Calculated properties

r²SCAN ΔSCF on r²SCAN+rVV10 geometries predicts that a C atom (in C12H21O5Ti; bonded to 3 C and Ti; C-C 1.38 to 1.52 Å, C-Ti 2.65 Å; one of 2 alike) of the adsorbed product of the step O-Ti(C5Me5)(OMe)2* + O3 → O-Ti(OMe)2(C5Me5O3)* (earlier: Ti(C5Me5)(OMe)3 binds at O-H and loses OMe as MeOH) on SiO2(101) (α-cristobalite, single SiOH: 4.9 nm⁻²) (0.61 nm⁻² coverage) (remark: not checked against measurements; the product may have lower forms) has a core-level C 1s binding-energy shift (relative to C bonded to 3 C and Ti in gaseous Ti(C5Me5)(OMe)3) of 0.36 eV, an initial-state part of the C 1s shift (relative to C bonded to 3 C and Ti in gaseous Ti(C5Me5)(OMe)3) of 1.22 eV and a final-state (screening) part of the C 1s shift (relative to C bonded to 3 C and Ti in gaseous Ti(C5Me5)(OMe)3) of -0.86 eV.